[r²SCAN molecular dynamics] surface obtained by adding 1.5 N atoms per nm² to bare Cu(111), recoil ejection of N from the surface, kick along the outward normal to the N atom, which has 3 N-Cu bonds to the surface and is outermost, 0.66 nm² cell at 0 K, one trajectory after a recoil of 3.786 eV: magnetic moment within the N's atomic spheres (at 7.93 fs) = 0.68 μB, magnetic moment within the N's atomic spheres (at 18.96 fs) = 1.42 μB, magnetic moment within the N's atomic spheres (at 34.93 fs) = 1.72 μB, magnetic moment within the N's atomic spheres (at 54.58 fs) = 1.84 μB, magnetic moment within the N's atomic spheres (at 82.65 fs) = 1.90 μB